Simulation summary

rev-vdW-DF2 gives HfPtS3Se3Zr (Cm) (remark: doubtful) an absorption index k at 589 nm of 1.985.
WC gives Fe6MoTi5 (Immm) a magnetic moment per atom of 0.13 μB/atom.
rMS-RPBEl predicts that Pt3SSe9Zr2 (Cm) (remark: doubtful: it includes the strain energy of another functional's geometry) has a ΔEf of -0.68 eV atom⁻¹.
rVV10 gives BaMnP2V (I-4m2) (remark: doubtful) an elastic stiffness coefficient c13 of 47.77 GPa, an elastic stiffness coefficient c33 of 106.4 GPa, an elastic stiffness coefficient c44 of 42.13 GPa, a max. atomic spin moment ms of 2.524 μB, a MCA energy (positive for easy-axis anisotropy) of 0.061 meV/atom and an E_MCA/V (easy axis positive) of 0.487 MJ/m³.